Calculated properties

When CoNi3Al4Si4 (space group P21/m) (4 + 4 superlattice) is calculated with LDA, the average nearest-neighbor distance around Si (CN = 4) is 2.312 angstrom and the average nearest-neighbor distance around Al (CN = 4) is 2.410 angstrom.